| compound | symmetry | method | result | experimental value |
|---|---|---|---|---|
| MgNbPd6 | P4/mmm | r²SCAN | D<sub>calc</sub> 10.31 g/cm³; energy relative to competing phases -54 meV per atom; atomization energy per atom 4.61 eV atom⁻¹; D(E<sub>F</sub>) 0.36 per eV per atom | - |
| Al<sub>2</sub>Ca<sub>3</sub>GeAs | No. 44 | r²SCAN | D<sub>calc</sub> 3.13 g/cm³; energy relative to competing phases 119 meV per atom; atomization energy per atom 3.58 eV atom⁻¹; D(E<sub>F</sub>) 0.52 per eV per atom | - |
| Bi<sub>4</sub>Sc<sub>5</sub>Se | No. 139 | r²SCAN+rVV10 | D<sub>calc</sub> 7.42 g/cm³; energy relative to competing phases 40 meV per atom; atomization energy per atom 4.42 eV atom⁻¹; D(E<sub>F</sub>) 0.28 per eV per atom | - |
| Ga<sub>2</sub>MgSiN<sub>4</sub> | No. 121 | r²SCAN+rVV10 | D<sub>calc</sub> 4.72 g/cm³; energy relative to competing phases 29 meV per atom; atomization energy per atom 5.02 eV atom⁻¹ | - |
| ordered Hg<sub>0.5</sub>Zn<sub>0.5</sub>Se<sub>0.5</sub>S<sub>0.5</sub> | No. 160 | r²SCAN | D<sub>calc</sub> 6.45 g/cm³; energy relative to competing phases 77 meV per atom; atomization energy per atom 2.39 eV atom⁻¹ | - |
| Cd<sub>15</sub>Mg<sub>2</sub>Sr<sub>2</sub> | No. 166 | r²SCAN | D<sub>calc</sub> 7.12 g/cm³; energy relative to competing phases 9 meV per atom; atomization energy per atom 1.41 eV atom⁻¹; D(E<sub>F</sub>) 0.38 per eV per atom | - |
| Nb<sub>3</sub>TiC<sub>4</sub> | No. 166 | r²SCAN | D<sub>calc</sub> 7.08 g/cm³; energy relative to competing phases 10 meV per atom; atomization energy per atom 7.54 eV atom⁻¹; D(E<sub>F</sub>) 0.34 per eV per atom | - |
| BeCdS<sub>2</sub> | No. 33 | r²SCAN+rVV10 | D<sub>calc</sub> 4.08 g/cm³; energy relative to competing phases 25 meV per atom; atomization energy per atom 3.83 eV atom⁻¹ | - |
| PbTlSe<sub>2</sub> | No. 59 | vdW-DF3-opt2 | D<sub>calc</sub> 8.33 g/cm³; energy relative to competing phases 23 meV per atom; D(E<sub>F</sub>) 0.48 per eV per atom | - |
| SnMgLa<sub>2</sub>O<sub>6</sub> | No. 14 | r²SCAN | D<sub>calc</sub> 6.61 g/cm³; energy relative to competing phases -13 meV per atom; atomization energy per atom 6.06 eV atom⁻¹ | - |
| Sc<sub>2</sub>TeO<sub>6</sub> | No. 150 | r²SCAN | D<sub>calc</sub> 4.88 g/cm³; energy relative to competing phases -77 meV per atom; atomization energy per atom 5.74 eV atom⁻¹ | - |
| BaAs<sub>2</sub>O<sub>6</sub> | No. 15 | r²SCAN | D<sub>calc</sub> 4.96 g/cm³; energy relative to competing phases 10 meV per atom; atomization energy per atom 4.66 eV atom⁻¹ | - |
| Ga2SiSe | I-42d | r²SCAN | D<sub>calc</sub> 4.42 g/cm³; energy relative to competing phases 37 meV per atom; atomization energy per atom 3.53 eV atom⁻¹ | - |
| Sc2Zr5O13 | R3 | r²SCAN | D<sub>calc</sub> 5.45 g/cm³; energy relative to competing phases 38 meV per atom; atomization energy per atom 7.40 eV atom⁻¹ | Sc2Zr5O13 (R-3): density = 5420 kg/m³, or 5.42 g/cm³ |
| SrGeO3 | P-1 | r²SCAN | D<sub>calc</sub> 4.26 g/cm³; energy relative to competing phases 26 meV per atom; atomization energy per atom 5.34 eV atom⁻¹ | SrGeO3 (triclinic, P-1): density = 4.47 g/cm³ (direct density measurement) |
| MgSn(BO3)2 | R-3 | r²SCAN+rVV10 | D<sub>calc</sub> 4.56 g/cm³; energy relative to competing phases -30 meV per atom; atomization energy per atom 6.07 eV atom⁻¹ | - |
| SnRh<sub>2</sub>Y<sub>2</sub> | No. 15 | r²SCAN | D<sub>calc</sub> 7.82 g/cm³; energy relative to competing phases 12 meV per atom; atomization energy per atom 5.37 eV atom⁻¹; D(E<sub>F</sub>) 0.71 per eV per atom | - |
| SbPS<sub>4</sub> | No. 2 | r²SCAN+rVV10 | D<sub>calc</sub> 3.03 g/cm³; energy relative to competing phases -63 meV per atom; atomization energy per atom 3.43 eV atom⁻¹ | - |
| ZrGeSb | No. 129 | r²SCAN | D<sub>calc</sub> 7.45 g/cm³; energy relative to competing phases 3 meV per atom; atomization energy per atom 4.68 eV atom⁻¹; D(E<sub>F</sub>) 0.32 per eV per atom | - |
| SrLaO<sub>4</sub> | No. 8 | r²SCAN | D<sub>calc</sub> 4.85 g/cm³; energy relative to competing phases 90 meV per atom; atomization energy per atom 5.38 eV atom⁻¹ | - |
| alpha-CF4 | C2/c | rev-vdW-DF2 | D<sub>calc</sub> 2.18 g/cm³; energy relative to competing phases -513 meV per atom | - |
| Al<sub>9</sub>Ir<sub>3</sub>Ce<sub>2</sub> | No. 63 | r²SCAN | D<sub>calc</sub> 7.69 g/cm³; energy relative to competing phases -114 meV per atom; atomization energy per atom 5.30 eV atom⁻¹; D(E<sub>F</sub>) 0.52 per eV per atom | - |
| AgErBaS<sub>3</sub> | No. 12 | HSE | D<sub>calc</sub> 5.76 g/cm³; energy relative to competing phases 11 meV per atom | - |
| Sc<sub>2</sub>MnO<sub>4</sub> | No. 227 | r²SCAN | D<sub>calc</sub> 4.04 g/cm³; energy relative to competing phases 13 meV per atom; atomization energy per atom 6.52 eV atom⁻¹ | - |
| AlSiCN | P3m1 | r²SCAN | D<sub>calc</sub> 3.25 g/cm³; atomization energy per atom 6.10 eV atom⁻¹ | - |
| SnIn<sub>2</sub>CdP<sub>4</sub> | No. 121 | r²SCAN+rVV10 | D<sub>calc</sub> 4.79 g/cm³; energy relative to competing phases 1 meV per atom; atomization energy per atom 3.29 eV atom⁻¹ | - |
| ZnCa<sub>3</sub>O | No. 221 | r²SCAN | D<sub>calc</sub> 3.04 g/cm³; energy relative to competing phases 54 meV per atom; atomization energy per atom 3.45 eV atom⁻¹; D(E<sub>F</sub>) 0.52 per eV per atom | - |
| HgRh<sub>4</sub>Y<sub>3</sub> | No. 166 | r²SCAN | D<sub>calc</sub> 9.65 g/cm³; energy relative to competing phases 33 meV per atom; atomization energy per atom 5.05 eV atom⁻¹; D(E<sub>F</sub>) 0.28 per eV per atom | - |
| Al<sub>4</sub>W | No. 65 | GGA-PBEsol | D<sub>calc</sub> 5.50 g/cm³; energy relative to competing phases 423 meV per atom; D(E<sub>F</sub>) 0.90 per eV per atom | Al4W (Cm): density = 6.04 g/cm³ (X-ray) |
| Al<sub>4</sub>RhCaSi<sub>2</sub> | No. 123 | r²SCAN | D<sub>calc</sub> 3.59 g/cm³; energy relative to competing phases -14 meV per atom; atomization energy per atom 4.48 eV atom⁻¹; D(E<sub>F</sub>) 0.16 per eV per atom | - |
| AlReGe | No. 129 | r²SCAN | D<sub>calc</sub> 11.01 g/cm³; energy relative to competing phases 33 meV per atom | - |
| Bi<sub>24</sub>O<sub>41</sub>As<sub>2</sub> | No. 16 | r²SCAN | D<sub>calc</sub> 8.88 g/cm³; energy relative to competing phases 3 meV per atom; atomization energy per atom 3.97 eV atom⁻¹ | - |